Simulation summary

dissociation of adsorbed SiClCH₃ into adsorbed SiCH₃ and Cl on Cu(111); harmonic transition-state theory on optB88-vdW//rev-vdW-DF2 (remark: the same calculation in rev-vdW-DF2 missed its lab check on barriers); log10 of the forward rate constant in s⁻¹ (200 °C): 9.1; log10 of the forward rate constant in s⁻¹ (300 °C): 9.7; log10 of the forward rate constant in s⁻¹ (400 °C): 10.1; log10 of the backward rate constant in s⁻¹ (300 °C, per site at unit coverages): 9.8
amorphous InGaZnO4 of low density (4.75 g/cm³), O atom (bonded to 2 In, 1 Ga and 1 Zn at 1.82 to 2.54 Å), defect-free, quenched sample 4; HSE06 on r2SCAN geometries (remark: such values missed their lab check; a learned potential made the glass); quadrupole coupling C_Q of ¹⁷O: 4.55 MHz
bare Mo(110), HfCl4 adsorbed, 1.12 nm² cell, gas at 10 Pa; transition-state theory on optB88-vdW//r2SCAN+rVV10 (remark: not checked against measurements); log10 of the equilibrium fractional coverage by the intact molecule, ignoring reactions (250 °C): 0.0
aqueous species Fe(CN)<sub>4</sub>(H<sub>2</sub>O)<sub>2</sub>²⁻, octahedral, singlet, ligand bound by 4 C; ligand, in any protonation state: cyanide; B3LYP-D4/C-PCM with no outer waters (remark: a species may have a lower form); shortest bond length from Fe to the ligand's C: 1.904 Å; longest bond length from Fe to the ligand's C: 1.958 Å; shortest bond length from Fe to water: 2.127 Å; longest bond length from Fe to water: 2.137 Å
amorphous ternary oxide containing indium and zinc in a mole ratio of 1 to 1, O atom (bonded to 3 In and 2 Zn at 1.98 to 2.57 Å), defect-free, quenched sample 3; r²SCAN (remark: such values missed their lab check; a learned potential made the glass); quadrupole coupling C_Q of ¹⁷O: -3.13 MHz; field-gradient asymmetry η: 0.38
surface reaction CH<sub>2</sub>OH_ads → HCHO_ads + H_ads on single-crystal Ru(0001); r2SCAN+rVV10//rev-vdW-DF2 (remark: not checked against measurements); reaction energy (each species adsorbed separately): -0.47 eV
MgO, Cu dopant on a Mg site (Cu<sub>Mg</sub>), in the growth that favours it most, with chemical potentials relative to the elements of -0.47 eV for Cu and -4.85 eV for Mg; r2SCAN with HSE06 band edges (remark: not checked against measurements); formation energy with Fermi level at valence band top (charge +1): -1.34 eV; formation energy with Fermi level at valence band top (charge 0): 0.57 eV; formation energy with Fermi level at valence band top (charge -1): 4.44 eV; formation energy with Fermi level in mid gap: 0.57 eV
P42/nmc tetragonal Hf<sub>0.5</sub>Zr<sub>0.5</sub>O<sub>2</sub> containing 6.25% titanium on the metal sites, stress-free, one quasi-random Hf15Zr15Ti2O64 cell; PBEsol (remark: the same calculation in r2SCAN+rVV10 missed its lab check); energy relative to the polar Pca21 phase: 40.2 meV per formula unit
gaseous ZnCl2(py), name: dichloro(pyridine)zinc; ωB97M-V without VV10//ωB97X-D3(BJ) (remark: not checked against measurements); mean static electronic polarizability: 17.2 Å³
gaseous Zr(CH2tBu)Cl3, name: trichloro(neopentyl)zirconium; binary-encounter-Bethe (BEB) theory on Hartree-Fock orbitals with an ωB97M-V threshold (remark: not checked against measurements; Hartree-Fock's electronic state may differ from DFT's); total electron-impact ionization cross section at 70 eV: 25.3 Å²; total electron-impact ionization cross section at 100 eV: 24.6 Å²; total electron-impact ionization cross section at 200 eV: 19.4 Å²; total electron-impact ionization cross section at 500 eV: 11.3 Å²; total electron-impact ionization cross section at 1000 eV: 6.85 Å²
a Si dangling bond (backed by three O) near the interface of SiO2 on Si(001) (model 3), 3.6 Å into the amorphous SiO2 from interface 2, total charge 0, reaction: Si• + HF → Si-F + H; HISS + transition-state theory with a kT/h prefactor (remark: one path at one site in one model; the released atom ends up bonded, not free; more than one step, with one saddle converged; not checked against measurements); log10 of the zero-point-corrected forward rate per second (at 125 °C): -0.1; log10 of the zero-point-corrected forward rate per second (at 400 °C): 5.5
a-SiO<sub>2</sub> with 4.1 surface OH sites per nm², band of the antisymmetric Si-O stretch of O bonded to two Si (the higher in wavenumber of 2 such; one mode per cell) at the reacting site after the step O-H* + O-SiCl3* → (O)2SiCl2* + HCl (earlier: SiCl4 binds at O-H and loses Cl as HCl), 1.5 nm² cell; PBEsol (remark: one small patch, and a learned potential made the glass; the product may have lower forms); mean length of the stretching bonds: 1.636 Å